MN15-L gives cubic Ge5SiN8 (F-43m) a theoretical band-gap energy of 2.72 eV.
PBE0+SOC predicts that orthorhombic Rb2PdS2 (Immm) (+0.5% uniaxial strain along [100]) has a theoretical band-gap energy of 2.96 eV.
GW (G0W0 from r2SCAN) predicts that rhombohedral NaBiSSe (R3m) has a theoretical band-gap energy of 2.10 eV.
HSE06 predicts that tetragonal La2TiNbGe2 (P-4m2) (-1% biaxial strain in the (001) plane) has a theoretical band-gap energy of 0.00 eV.
revM11 predicts that tetragonal YScIn2N4 (P4/mmm) (+3.6% biaxial strain in the (001) plane) (remark: doubtful) has a theoretical band-gap energy of 5.14 eV.
AM05 predicts that Pd4Ni (Fmmm) has a theoretical band-gap energy of 0.00 eV.
HSE06 gives cubic Zr3Pt (Pm-3n) (on the lattice of Ti3Pt) a theoretical band-gap energy of 0.00 eV.
PBEsol predicts that Zn2LaInSi (I4mm) (on the lattice of Mg2LaInSi) has a theoretical band-gap energy of 0.00 eV.
HSE06 predicts that triclinic Ga2Al2TeS3Se2 (P1) has a theoretical band-gap energy of 2.79 eV.
HSE06 predicts that monoclinic BaP (C2/m) has a theoretical band-gap energy of 0.41 eV.
HSE06 gives trigonal RbKSeS (P3m1) (on the lattice of CsKSeS) a theoretical band-gap energy of 2.00 eV.
GW (G0W0 from r2SCAN) predicts that tetragonal SrMg2Bi2 (I4/mmm) (-1% biaxial strain in the (001) plane) has a theoretical band-gap energy of 0.62 eV.
r2SCAN gives Zr5GeTa2C2 (I4/mmm) a theoretical band-gap energy of 0.00 eV.
WC gives rhombohedral RuAgBi2O6 (R3) a theoretical band-gap energy of 0.00 eV.
WC gives TiGa (Pnma) a theoretical band-gap energy of 0.00 eV.
HSE06 gives monoclinic Sn7C (Pm) (+5.4% shear strain between [001] and [010]) a theoretical band-gap energy of 0.00 eV.
r2SCAN+D3(BJ)-ATM predicts that rhombohedral Al8PAs7 (R3m) has a theoretical band-gap energy of 1.76 eV.
LDA gives cubic Ba2InPO6 (Fm-3m) (on the lattice of Ba2InSbO6) a theoretical band-gap energy of 0.00 eV.
HSE12 gives InCu2Sn4 (R-3m) (-2% biaxial strain in the (11-20) plane) a theoretical band-gap energy of 0.00 eV.
HSE06 gives rhombohedral Lu2AsBi (R-3m) (+2.4% biaxial strain in the (0001) plane) a theoretical band-gap energy of 0.00 eV.
When Bi2GeO5 (orthorhombic, Cmc21) is measured, the optical gap is 3.35 eV (powder, nanostructure, from absorption edge near 370 nm, nanosheet microflowers, UV-vis diffuse reflectance). HSE06 predicts that orthorhombic Bi2GeO5 (Cmc2_1) (+1% biaxial strain in the (001) plane) has a theoretical band-gap energy of 3.82 eV.
HSE06 gives trigonal BaLaCu2Zn2 (P-3m1) a theoretical band-gap energy of 0.00 eV.
r2SCAN50 gives trigonal AlSiCN (P3m1) a theoretical band-gap energy of 7.05 eV.
AM05 predicts that orthorhombic Ag4InSn (Amm2) has a theoretical band-gap energy of 0.00 eV.
HSE06 gives cubic Na3BiS4 (I-43m) (on the lattice of Na3SbS4) a theoretical band-gap energy of 1.97 eV.
HSE06 gives cubic Nb2MoRh (Fm-3m) a theoretical band-gap energy of 0.00 eV.
DD-RSH-CAM gives rhombohedral Tl2FBr (R-3m) a theoretical band-gap energy of 3.00 eV.
HISS gives cubic Pd7Cd (Fm-3m) (-1.2% uniaxial strain along [110]) a theoretical band-gap energy of 0.00 eV.
HSE06 gives monoclinic Ag2In2SeS3 (C2) a theoretical band-gap energy of 1.40 eV.
PBEsol+SOC predicts that tetragonal scheelite BiVO4 (I41/a) has a theoretical band-gap energy of 1.99 eV.
PBEsol+DMFT predicts that orthorhombic Mo2SiGe (Pmmm) has a theoretical band-gap energy of 0.00 eV.
HSE06 predicts that InAl4N2P3 (R3m) (+2% biaxial strain in the (10-10) plane) has a theoretical band-gap energy of 0.30 eV.